Relaxed structures from a DFT study of interstitial Be at the As core of the 90° Shockley partial in GaAs (F-43m)

They can include metastable forms and reference structures, such as a clean host or a free molecule. Learned potentials proposed many of the starting structures, and made any amorphous part.

The defect in the dipole's cell (As288BeGa288, charge -1, net moment 1 μB), relaxed in r2SCAN:
577
Lattice="19.6274 -19.6999 0.0151 21.968 19.6999 -0.0305 0 0 16.0337" pbc="T T T"
Ga 22.726 -15.994 0.009
Ga 17.998 -12.716 0.01
As 10.981 -10.273 0.016
As 17.965 -10.255 0.005
Ga 20.284 -9.435 0.004
As 20.315 -6.977 0.004
As 27.168 -7.007 -0.002
Ga 22.632 -6.151 0.001
Ga 29.468 -6.231 0.013
Ga 8.599 -6.13 0.012
As 29.482 -3.805 0.002
As 8.511 -3.668 0.015
As 22.745 -3.694 0
Ga 3.825 -2.872 0.009
Ga 18.179 -2.872 0.003
Ga 25.069 -2.87 -0.006
As 18.516 -0.426 0.005
Ga 1.147 0.418 0.012
Ga 20.844 0.419 0
As 21.134 2.868 -0.003
As 14.351 3.007 -0.009
Ga 30.579 3.628 0.015
Ga 23.471 3.698 -0.004
Ga 37.759 3.698 -0.016
Ga 16.637 3.76 -0.003
As 30.592 6.109 -0.007
As 16.707 6.193 -0.003
As 23.581 6.156 -0.006
Ga 32.939 6.931 -0.007
Ga 19.003 6.997 -0.009
Ga 25.914 6.964 -0.003
As 12.13 9.432 -0.017
As 19.025 9.442 -0.01
As 25.948 9.429 -0.008
Ga 14.437 10.205 -0.005
Ga 28.274 10.249 -0.003
Ga 21.323 10.267 -0.014
As 14.419 12.633 0.007
As 21.288 12.721 -0.019
As 28.251 12.717 -0.014
Ga 23.591 13.541 -0.02
As 23.49 15.997 -0.028
Ga 31.763 -3.03 0.096
As 3.49 -0.416 0.068
Ga 7.914 0.414 0.063
As 31.901 -0.629 0.315
Ga 13.879 0.626 0.26
Ga 11.63 0.621 1.318
Ga 12.173 -6.065 1.942
As 12.234 -3.579 1.854
As 10.966 2.942 1.898
Ga 8.707 7.034 1.945
As 16.988 -16.826 2.012
Ga 19.288 -15.99 2.015
As 19.172 -13.537 2.011
As 26.05 -13.493 1.987
Ga 14.463 -12.77 2.014
Ga 21.475 -12.713 2.008
As 14.461 -10.281 2.005
As 21.436 -10.259 2.006
As 28.31 -10.236 1.986
Ga 30.617 -9.463 2.001
Ga 9.816 -9.41 2.022
Ga 16.794 -9.444 2.012
Ga 23.736 -9.427 2.006
As 16.833 -6.973 2.017
As 23.756 -6.979 2.006
As 30.613 -7.037 2.01
As 9.828 -6.913 2.011
Ga 32.92 -6.278 2.035
Ga 19.17 -6.156 2.011
Ga 26.059 -6.163 2.002
As 5.035 -3.676 2.022
As 19.295 -3.695 2.018
As 26.137 -3.715 2.009
Ga 35.195 -2.997 2.005
Ga 21.637 -2.86 2.009
Ga 28.446 -2.923 2.011
Ga 14.67 -2.819 1.978
As 35.234 -0.559 1.964
As 28.511 -0.459 2.024
As 21.966 -0.413 2
Ga 17.475 0.419 2.024
Ga 24.341 0.415 1.977
Ga 39.328 0.424 1.97
As 31.662 2.756 2.045
As 4.245 2.876 1.999
As 17.708 2.874 2
As 24.631 2.865 1.991
Ga 34.161 3.501 2.002
Ga 27.011 3.644 2.005
Ga 20.016 3.702 2.001
Ga 6.495 3.768 1.96
Ga 13.209 3.833 1.969
As 34.098 6.026 1.991
As 27.086 6.122 1.993
As 20.125 6.157 1.995
As 13.269 6.251 1.997
Ga 29.434 6.928 2.018
Ga 15.575 6.999 2.002
Ga 22.437 6.984 1.997
As 15.581 9.432 2.007
As 22.473 9.443 1.992
As 29.461 9.419 2
Ga 17.874 10.249 1.994
Ga 24.789 10.266 1.993
As 17.84 12.694 1.989
As 24.766 12.728 1.988
Ga 20.124 13.531 1.985
Ga 27.084 13.56 1.993
As 20.019 15.983 1.974
Ga 22.301 16.813 1.975
As 22.017 19.273 1.977
As 32.915 -3.865 2.064
Ga 7.352 -2.802 2.06
Be 33.157 -0.518 2.127
As 15.182 -0.403 2.058
Ga 4.666 0.43 2.062
As 7.048 -0.344 2.201
Ga 30.733 0.431 2.162
As 11.75 -0.366 3.644
Ga 11.179 -2.762 3.911
Ga 9.858 3.82 3.927
As 9.849 6.249 3.941
As 20.448 -16.822 4.021
Ga 22.735 -15.985 4.019
As 15.686 -13.546 4.015
As 22.626 -13.534 4.012
Ga 18.003 -12.718 4.014
Ga 24.915 -12.701 4.005
As 10.98 -10.286 4.017
As 17.97 -10.26 4.012
As 24.875 -10.255 4.006
Ga 13.298 -9.406 4
Ga 20.287 -9.438 4.01
Ga 27.17 -9.437 3.994
As 20.32 -6.983 4.011
As 27.175 -7.002 4.002
As 13.318 -6.914 3.979
Ga 29.474 -6.217 4.005
Ga 15.671 -6.12 4.017
Ga 22.633 -6.148 4.011
Ga 8.673 -6.02 4.021
As 29.479 -3.795 4.024
As 36.276 -3.782 4.035
As 15.763 -3.651 4.027
As 22.748 -3.697 4.013
As 8.7 -3.508 4.026
Ga 31.754 -3.017 4.038
Ga 3.798 -2.882 4.015
Ga 18.144 -2.855 4.015
Ga 25.066 -2.865 4.026
As 31.959 -0.613 3.978
As 3.477 -0.423 4.017
As 25.34 -0.42 4.037
As 38.337 -0.419 4.028
Ga 1.158 0.425 4.003
Ga 14.047 0.409 4.048
Ga 20.837 0.42 4.017
Ga 36.027 0.4 4.01
As 28.134 2.811 4.037
As 35.455 2.816 4.007
As 14.282 2.88 3.955
As 21.143 2.87 4
As 7.578 3.003 3.987
Ga 16.579 3.694 3.997
Ga 23.483 3.696 3.999
Ga 37.763 3.697 3.985
As 16.68 6.147 4.003
As 30.592 6.074 4.042
As 23.592 6.16 3.994
Ga 32.936 6.913 3.996
Ga 12.139 7.039 3.997
Ga 18.982 6.967 3.999
Ga 25.926 6.978 3.993
As 19.013 9.418 3.995
As 12.132 9.464 4
As 25.969 9.45 3.991
Ga 14.44 10.228 4.016
Ga 21.312 10.252 3.996
Ga 28.301 10.287 3.997
As 14.425 12.655 4.033
As 21.279 12.707 3.991
As 28.308 12.774 3.99
Ga 16.707 13.482 4.011
Ga 23.58 13.53 3.99
As 23.471 15.985 3.985
Ga 18.894 16.815 3.997
As 18.487 -0.409 4.067
Ga 30.552 3.577 4.076
Ga 27.687 0.357 4.178
Ga 8.073 0.616 4.275
Ga 10.32 0.614 5.334
As 10.943 2.936 5.906
As 16.984 -16.825 6.033
Ga 19.286 -15.988 6.028
As 19.172 -13.534 6.022
As 26.05 -13.49 6.022
Ga 14.497 -12.724 6.015
Ga 21.476 -12.711 6.019
As 14.477 -10.252 6.002
As 21.438 -10.256 6.016
As 28.314 -10.237 5.995
Ga 9.815 -9.415 6.019
Ga 16.806 -9.435 6.013
Ga 23.739 -9.421 6.007
Ga 30.613 -9.444 6.014
As 16.841 -6.973 6.008
As 23.766 -6.973 6.013
As 30.606 -7.015 6.015
As 9.827 -6.919 6.021
Ga 19.172 -6.158 6.012
Ga 26.074 -6.151 6.009
Ga 32.9 -6.231 6.044
Ga 12.169 -6.068 6.002
As 5.012 -3.704 6.011
As 19.29 -3.703 6.009
As 26.171 -3.71 6.02
As 12.222 -3.576 6
Ga 21.624 -2.87 6.011
Ga 35.102 -2.927 6.002
Ga 7.318 -2.824 6.01
Ga 28.452 -2.809 6.016
As 29.036 -0.463 6.02
As 34.912 -0.466 5.963
As 21.916 -0.421 6.021
Ga 24.229 0.428 6.017
Ga 39.4 0.433 6.024
As 4.242 2.885 6.011
As 17.687 2.866 6.006
As 24.605 2.873 6.011
Ga 34.229 3.642 6.019
Ga 13.232 3.732 5.966
Ga 20.008 3.688 6.001
Ga 26.975 3.694 6.014
Ga 6.503 3.771 6.016
As 20.121 6.147 6.002
As 34.147 6.116 6.002
As 13.258 6.178 5.984
As 27.068 6.156 6.007
Ga 29.419 6.949 6.023
Ga 8.712 7.026 5.96
Ga 15.556 6.976 6.005
Ga 22.435 6.973 5.998
As 15.576 9.416 6.016
As 22.47 9.432 5.998
As 29.455 9.432 6.006
Ga 17.875 10.225 6.004
Ga 24.787 10.251 5.996
As 17.853 12.665 6.005
As 24.758 12.712 5.992
Ga 20.132 13.523 6.001
Ga 27.073 13.538 5.989
As 20.04 15.976 6.001
Ga 22.319 16.818 6.001
As 22.09 19.284 6.015
As 32.863 -3.8 6.067
Ga 14.628 -2.791 6.054
As 6.781 -0.406 6.094
Ga 4.498 0.427 6.05
Ga 17.308 0.423 6.067
Ga 32.575 0.38 6.141
As 31.886 2.771 6.069
As 14.914 -0.338 6.193
As 10.206 -0.392 7.647
Ga 27.705 0.349 7.849
Ga 10.822 -2.787 7.911
Ga 35.964 0.372 7.946
Ga 9.874 3.788 7.925
As 20.452 -16.823 8.035
Ga 22.736 -15.986 8.03
As 15.679 -13.538 8.025
As 22.631 -13.531 8.023
Ga 17.998 -12.713 8.026
Ga 24.91 -12.666 8.014
As 10.973 -10.277 8.028
As 17.965 -10.254 8.022
As 24.881 -10.226 8.013
Ga 13.303 -9.434 8.009
Ga 20.284 -9.435 8.019
Ga 27.183 -9.418 8
As 13.344 -6.957 7.987
As 20.312 -6.979 8.02
As 27.2 -6.977 8.01
Ga 15.69 -6.151 8.015
Ga 22.629 -6.151 8.015
Ga 29.504 -6.178 8.02
Ga 8.6 -6.13 8.025
As 36.24 -3.788 7.995
As 8.512 -3.668 8.029
As 15.81 -3.692 8.012
As 22.734 -3.698 8.019
As 29.544 -3.736 8.01
Ga 3.833 -2.873 8.033
Ga 18.168 -2.875 8.018
Ga 25.051 -2.861 8.001
As 18.494 -0.429 8.02
As 25.343 -0.417 7.998
As 38.276 -0.437 8.002
Ga 20.813 0.423 8.012
As 28.126 2.809 7.995
As 35.452 2.811 8.017
As 7.633 2.89 7.997
As 21.128 2.869 8.012
As 14.35 3.005 8.005
Ga 30.545 3.551 8.04
Ga 23.466 3.702 8.01
Ga 37.758 3.703 8.008
Ga 16.637 3.757 8.009
As 30.59 6.059 8.012
As 9.843 6.22 7.958
As 16.707 6.192 8.01
As 23.578 6.159 8.01
Ga 32.924 6.925 8
Ga 12.14 7.002 7.984
Ga 19.005 6.992 8.008
Ga 25.91 6.971 8.013
As 12.133 9.431 7.988
As 19.027 9.437 8.012
As 25.947 9.433 8.007
Ga 14.43 10.23 8.016
Ga 28.275 10.248 8.011
Ga 21.326 10.26 8.005
As 14.403 12.667 8.038
As 21.294 12.713 8.005
As 28.252 12.716 8
Ga 16.693 13.475 7.996
Ga 23.597 13.536 8.002
As 23.499 15.991 8.002
Ga 18.866 16.798 7.998
Ga 31.852 -3 8.144
As 3.514 -0.416 8.105
Ga 1.184 0.424 8.072
Ga 7.918 0.416 8.076
Ga 13.883 0.623 8.27
As 32.386 -0.609 8.556
Ga 11.63 0.621 9.335
As 34.659 -0.605 9.761
As 12.231 -3.578 9.871
As 28.678 -0.455 9.927
As 10.966 2.941 9.912
As 16.995 -16.824 10.03
Ga 19.294 -15.985 10.034
As 19.173 -13.533 10.027
As 26.05 -13.496 10.003
Ga 14.461 -12.759 10.027
Ga 21.476 -12.71 10.024
As 14.459 -10.274 10.021
As 21.437 -10.257 10.021
As 28.307 -10.246 9.999
Ga 30.617 -9.492 10.007
Ga 9.813 -9.409 10.034
Ga 16.792 -9.442 10.028
Ga 23.739 -9.425 10.02
As 30.603 -7.071 10.008
As 16.828 -6.973 10.033
As 23.762 -6.976 10.017
As 9.826 -6.913 10.025
Ga 19.164 -6.158 10.026
Ga 26.068 -6.16 10.01
Ga 12.171 -6.066 9.958
As 5.044 -3.679 10.041
As 19.28 -3.698 10.034
As 26.149 -3.71 10.004
Ga 35.095 -3.013 9.998
Ga 21.616 -2.863 10.02
Ga 28.458 -2.912 10.009
Ga 14.665 -2.821 9.996
As 21.898 -0.412 10.027
Ga 17.467 0.42 10.044
Ga 24.24 0.428 9.993
Ga 39.31 0.423 10.013
As 4.252 2.875 10.018
As 17.704 2.873 10.015
As 24.611 2.871 10.013
Ga 34.139 3.548 10.003
Ga 20.012 3.7 10.019
Ga 26.995 3.663 10.007
Ga 6.5 3.766 9.977
Ga 13.21 3.831 9.984
As 27.077 6.135 10.013
As 34.093 6.055 10
As 13.268 6.249 10.01
As 20.125 6.154 10.014
Ga 29.432 6.921 10.023
Ga 8.706 7.026 9.959
Ga 15.575 6.996 10.014
Ga 22.436 6.984 10.014
As 15.58 9.431 10.018
As 22.476 9.441 10.011
As 29.461 9.414 10.011
Ga 17.873 10.247 10.014
Ga 24.791 10.265 10.011
As 17.836 12.693 10.013
As 24.773 12.725 10.008
Ga 20.124 13.523 10.006
Ga 27.09 13.558 10.01
As 20.02 15.974 10.001
Ga 22.301 16.812 9.999
As 22.005 19.271 10.012
Ga 32.89 -6.289 10.089
Ga 7.36 -2.804 10.077
As 15.174 -0.404 10.078
Ga 4.69 0.432 10.088
As 31.685 2.745 10.091
As 32.847 -3.866 10.168
As 7.067 -0.345 10.22
Ga 30.963 0.362 10.299
As 11.75 -0.366 11.666
Ga 11.179 -2.763 11.931
As 38.101 -0.432 11.943
Ga 27.633 0.379 11.937
Ga 35.697 0.393 11.914
Ga 9.861 3.817 11.945
As 20.453 -16.825 12.035
Ga 22.738 -15.988 12.036
As 15.674 -13.552 12.026
As 22.621 -13.539 12.029
Ga 17.995 -12.724 12.028
Ga 24.91 -12.713 12.022
As 10.977 -10.275 12.033
As 17.966 -10.264 12.027
As 24.864 -10.269 12.021
Ga 27.159 -9.467 12.009
Ga 13.298 -9.402 12.017
Ga 20.284 -9.442 12.025
As 20.317 -6.986 12.024
As 27.151 -7.037 12.014
As 13.316 -6.91 11.997
Ga 29.462 -6.322 12.012
Ga 22.63 -6.153 12.02
Ga 15.67 -6.119 12.035
Ga 8.676 -6.022 12.038
As 29.444 -3.913 11.995
As 36.226 -3.75 12.032
As 15.759 -3.65 12.047
As 22.739 -3.7 12.018
As 8.704 -3.511 12.045
Ga 3.805 -2.884 12.031
Ga 18.138 -2.855 12.035
Ga 25.055 -2.874 12.006
As 3.486 -0.426 12.032
As 25.313 -0.421 12.004
Ga 1.169 0.423 12.014
Ga 20.811 0.423 12.05
As 28.132 2.816 12.032
As 35.418 2.843 11.992
As 14.281 2.881 11.974
As 21.135 2.871 12.022
As 7.581 3 12.005
Ga 16.579 3.691 12.015
Ga 23.472 3.706 12.014
Ga 37.754 3.688 11.988
As 16.68 6.143 12.016
As 9.848 6.244 11.956
As 23.589 6.166 12.015
Ga 32.933 6.928 12.01
Ga 12.139 7.03 12.013
Ga 18.982 6.965 12.017
Ga 25.923 6.985 12.012
As 19.014 9.416 12.013
As 12.129 9.453 12.015
As 25.969 9.454 12.011
Ga 14.44 10.207 12.032
Ga 21.314 10.248 12.014
Ga 28.302 10.288 12.009
As 21.283 12.703 12.008
As 28.311 12.774 12.007
Ga 16.685 13.499 12.018
Ga 23.584 13.526 12.007
As 23.479 15.981 11.999
Ga 18.852 16.816 11.992
As 18.468 -0.409 12.094
Ga 14.047 0.412 12.071
Ga 30.557 3.596 12.089
As 30.587 6.087 12.055
As 14.42 12.631 12.056
Ga 31.664 -3.038 12.165
Ga 8.081 0.616 12.295
As 31.138 -0.631 12.602
Ga 10.327 0.614 13.364
As 28.868 -0.624 13.783
Ga 39.303 0.421 13.938
As 10.944 2.937 13.927
As 16.971 -16.828 14.026
Ga 19.278 -15.996 14.034
As 19.162 -13.542 14.036
As 26.046 -13.498 14.039
Ga 14.505 -12.714 14.031
Ga 21.468 -12.72 14.034
As 21.427 -10.266 14.032
As 28.306 -10.252 14.014
As 14.481 -10.244 14.019
Ga 30.609 -9.471 14.036
Ga 9.817 -9.413 14.04
Ga 16.81 -9.431 14.029
Ga 23.729 -9.438 14.024
As 16.845 -6.97 14.025
As 23.747 -6.99 14.026
As 30.592 -7.049 14.042
As 9.828 -6.918 14.041
Ga 19.177 -6.156 14.028
Ga 26.054 -6.194 14.021
Ga 12.171 -6.067 14.022
As 5.014 -3.706 14.028
As 19.297 -3.7 14.025
As 26.111 -3.749 14.018
As 12.223 -3.575 14.02
Ga 28.418 -3.026 13.989
Ga 21.633 -2.867 14.025
Ga 35.056 -2.935 14.026
Ga 7.32 -2.826 14.029
As 34.771 -0.475 13.968
As 21.938 -0.419 14.033
Ga 24.256 0.433 14.012
As 4.242 2.882 14.028
As 17.685 2.868 14.028
As 24.603 2.878 14.021
Ga 13.233 3.734 13.988
Ga 20.006 3.689 14.024
Ga 26.969 3.688 14.009
Ga 34.231 3.677 14.027
Ga 6.503 3.765 14.035
As 20.119 6.148 14.022
As 34.153 6.142 14.014
As 13.256 6.179 14.005
As 27.071 6.153 14.02
Ga 8.709 7.015 13.977
Ga 15.558 6.966 14.02
Ga 22.434 6.975 14.02
Ga 29.415 6.966 14.033
As 15.58 9.401 14.028
As 22.471 9.433 14.018
As 29.454 9.443 14.021
Ga 17.872 10.231 14.014
Ga 24.788 10.252 14.016
As 17.846 12.676 14.007
As 24.76 12.711 14.01
Ga 20.126 13.53 14.007
Ga 27.075 13.536 14.006
As 20.027 15.986 13.992
Ga 22.308 16.822 13.997
As 22.026 19.284 13.975
Ga 32.89 -6.279 14.065
As 32.84 -3.854 14.11
Ga 14.629 -2.789 14.075
As 6.786 -0.408 14.111
Ga 4.502 0.426 14.063
Ga 17.305 0.424 14.097
As 31.898 2.833 14.09
As 14.912 -0.336 14.218
Ga 32.498 0.437 14.296
As 10.201 -0.393 15.671
Ga 10.821 -2.788 15.931
Ga 27.823 0.408 15.913
Ga 35.972 0.388 15.912
Ga 9.873 3.788 15.945
As 20.44 -16.828 16.042
As 15.68 -13.542 16.04
As 22.622 -13.54 16.039
Ga 24.902 -12.678 16.031
As 24.866 -10.241 16.031
Ga 13.31 -9.431 16.029
Ga 27.167 -9.442 16.019
As 13.35 -6.954 16.006
Ga 15.696 -6.148 16.033
As 36.25 -3.782 15.993
As 15.82 -3.689 16.03
As 25.438 -0.424 15.951
As 38.288 -0.425 15.959
As 28.17 2.849 15.988
As 35.449 2.815 16.013
As 7.632 2.889 16.017
As 9.841 6.219 15.978
Ga 12.137 7.003 16.008
Ga 16.695 13.478 16.004
Ga 18.87 16.81 15.992
